Computed values

1. BN (F-43m), Si on B's site next to a vacancy of B, charge +1, spin 3/2, about Cs symmetry, nucleus: B with 4 N at 1.53 to 1.58 Å, 1.53 Å from the atom with the most spin: DD-PBE0 on HSE06 geometries isotropic ¹¹B hyperfine coupling constant -6.31 MHz, A_dip(¹¹B) (A∥ = A_iso + 2A_dip) 1.13 MHz, CQ(¹¹B) 0.26 MHz, N↑ − N↓ in the atom's Voronoi cell -0.003 electrons